{"compound": "α-CaF2", "system": "Ti at the Ca position", "method": "HSE06 hybrid DFT", "distance from the Ti atom to its nearest neighbour, F (charge -2) [Å]": 2.31, "displacement of the Ti atom from the lattice site (charge -2) [Å]": 0.27}
{"compound": "anatase O2Ti", "system": "Zn in an interstitial position, μi = μi(pure element) for every species", "method": "r2SCAN with HSE06 band edges", "remark": "a lower state may be missing; not checked against measurements", "formation energy with Fermi level in mid gap [eV]": -2.06, "most stable charge with Fermi level in mid gap [e]": 2}
{"compound": "CH3N(CH2)CH2CN(CH3)CH3/Ni(111) adsorption system", "method": "rev-vdW-DF2", "net Bader charge on the adsorbate [e]": -0.40, "work function change on adsorption (one adsorbate per 0.85 nm²) [eV]": -1.85, "highest harmonic wavenumber of the adsorbate [cm-1]": 3013}
{"compound": "clean w-ZnO(10-10)", "system": "reaction Zn(acnac)* + Hacnac(g) → Zn(acnac)2* + H* (on O) (acnac = 4-iminopent-2-en-2-olate) at a top Zn atom (originally bonded to 3 O), periodic surface cell, 1.34 nm² in area", "method": "r2SCAN+rVV10", "remark": "not checked against measurements; a state may be metastable; crowded by its periodic images", "reaction energy of the ligand's uptake [eV]": -2.00}
{"compound": "wurtzite GaN with Mg on 8.33% of the cation sites and Ti on 8.33% of the cation sites", "system": "stress-free, one quasi-random Ga40Mg4Ti4N48 cell", "method": "DFT-LDA", "remark": "not checked against measurements", "longitudinal sound speed along c at open circuit [km/s]": 7.82}
{"compound": "B diffusion into the stepped Mo(321) surface", "system": "from the most stable adsorbed state of B to its most stable absorbed state at depth ≤ 2.15 Å, at 1.8 atoms/nm²", "method": "RPBE + harmonic transition-state theory on rescaled rev-vdW-DF2 geometries and vibrations", "remark": "not checked against measurements", "log10 of the rate constant in s⁻¹ (200 °C)": -8.7, "log10 of the rate constant in s⁻¹ (300 °C)": -5.0, "log10 of the rate constant in s⁻¹ (400 °C)": -2.3}
{"compound": "reaction HCl* → Cl* + H* on Ni/Si-terminated NiSi(010) (axes b < a < c)", "method": "harmonic transition-state theory on RPBE//rev-vdW-DF2", "remark": "the reactant is unbound in this method, so this means little", "log10 of the forward rate constant in s⁻¹ (200 °C)": 10.6, "log10 of the forward rate constant in s⁻¹ (300 °C)": 10.8, "log10 of the forward rate constant in s⁻¹ (400 °C)": 10.9}
{"compound": "amorphous oxide with a metal composition of In:Ga:Zn = 2:3:1", "system": "metal with a share of the trapped electrons at interstitial H (charge -1; with two electrons trapped on metals)", "method": "r2SCAN meta-GGA", "remark": "such values missed their lab check, which had only other elements; a learned potential made the glass; most sites may ionize in a larger cell; some sites include a lasting rearrangement of the glass; most sites are probably less stable than at charge +1", "size of the quadrupole coupling C_Q of ¹¹⁵In (mean over 7 sites where that is In) [MHz]": 252, "size of the quadrupole coupling C_Q of ¹¹⁵In (lowest of 7 sites where that is In) [MHz]": 155, "size of the quadrupole coupling C_Q of ¹¹⁵In (highest of 7 sites where that is In) [MHz]": 341, "scatter (1σ) of the size of the quadrupole coupling C_Q of ¹¹⁵In (over 7 sites where that is In) [MHz]": 65}
{"compound": "amorphous oxide with a metal composition of In:Ga:Zn = 4:2:3", "system": "O atom (bonded to 1 In and 3 Zn; 2.84 Å from the defect) at an O vacancy holding one H (charge -1; as H on metal; the missing O was bonded to 1 In, 1 Ga and 1 Zn; nearest metals Ga at 1.4 Å, In at 1.8 Å, Zn at 2.2 Å, In at 3.2 Å and Zn at 3.3 Å)", "method": "LAK on r2SCAN geometries", "remark": "such values missed their lab check; a learned potential made the glass; it may ionize in a larger cell; metals trap two of the electrons, and in HSE06 such forms are almost never as stable as charge +1", "quadrupole coupling C_Q of ¹⁷O [MHz]": -1.44}
{"compound": "4H-CSi", "space_group": "P63mc", "system": "Fe in an interstitial position, total magnetic moment 0 μB for q = +2 and 1 μB for q = +1, metastable configuration at q = +1", "method": "HISS", "remark": "a lower electronic state was found; such barriers missed their lab check, and real ones can be far lower", "Marcus capture barrier (electron capture at charge +2) [eV]": 1.82, "classical capture barrier from the configuration-coordinate curves (hole capture at charge +1) [eV]": 0.44, "Marcus capture barrier (hole capture at charge +1) [eV]": 0.47}
{"compound": "2H-phase WS2 (P63/mmc) with 1% As-for-S substitution (dopant concentration 3.7×10²⁰ cm⁻³)", "system": "bulk layered material, ordered neutral dopants, lattice constants fixed at pristine r2SCAN+rVV10 values, SOC neglected", "method": "LAK on r2SCAN+rVV10 geometries", "remark": "not checked against measurements", "Fermi level below the valence band edge (undoped host with as many holes in rigid bands) [eV]": 0.277, "density of states at the Fermi level (undoped host with as many holes in rigid bands) [per eV per cm³]": 2.1e+21}
{"compound": "a-HfO2 (6.7 OH/nm²)", "system": "reaction SiH4 → SiH3* + H*, 1.19 nm² of surface per supercell", "method": "rev-vdW-DF2//r2SCAN+rVV10", "remark": "not checked against measurements; one patch of a glass that a learned potential made; other bonds change too", "reaction energy (from the separated reactants to the adsorbed products) [eV]": 0.45}
{"compound": "aqueous reaction of H2O2 with GeH(GeH3)(OH)-GeH3 (a model cluster for germanium) that oxidizes the Ge–Ge bond", "system": "explicit solvation by 3 further H2O, 1 mol/L etchant, a pathway other than the lowest identified, oxidation proceeding in one step", "method": "LC-ωPBE-D3(BJ)/SMD//B3LYP-D4", "remark": "this method missed its lab check; ωB97M-V's barriers for Ge and SiGe are far above those from measured etch rates", "Gibbs energy barrier at 25 °C (largest rise from the reactants or any minimum reached first) [kJ/mol]": 193.2}
{"compound": "wurtzite AlN", "space_group": "P63mc", "system": "C on N's site, charge -1, no free-carrier scattering, 1e20 defects/cm³", "method": "PBEsol (partly with r2SCAN force constants) + T-matrix and Boltzmann transport", "remark": "the same calculation in r2SCAN missed its lab check on dopants that give free carriers; the defect's scattering is probably a little low; the change in the bonds probably reaches beyond the atoms calculated", "mean phonon-defect scattering rate (2 THz) [ns⁻¹]": 0.065, "mean phonon-defect scattering rate (3 THz) [ns⁻¹]": 0.41, "mean phonon-defect scattering rate (4 THz) [ns⁻¹]": 1.5, "mean phonon-defect scattering rate (6 THz) [ns⁻¹]": 19, "mean phonon-defect scattering rate (8 THz) [ns⁻¹]": 21, "mean phonon-defect scattering rate (12 THz) [ns⁻¹]": 11}
{"compound": "the gas-phase dissociative electron attachment e⁻ + MoO2Cl(NMe2) → MoO2Cl + NMe2⁻", "method": "PBE0-D3(BJ)//ωB97X-D3(BJ)", "remark": "not checked against measurements", "thermochemical threshold energy at 0 K [eV]": 3.21}
{"compound": "the reaction HCN* → CH* + N* on Si-terminated NiSi2(111)", "method": "harmonic transition-state theory on RPBE//rev-vdW-DF2", "remark": "only an estimate, as no saddle converged", "log10 of the forward rate constant in s⁻¹ (200 °C)": -10.5, "log10 of the forward rate constant in s⁻¹ (300 °C)": -6.4, "log10 of the forward rate constant in s⁻¹ (400 °C)": -3.5, "log10 of the backward rate constant in s⁻¹ (300 °C, per site at unit coverages)": 2.2, "log10 of the reaction probability per collision from the gas (300 °C)": -20.7}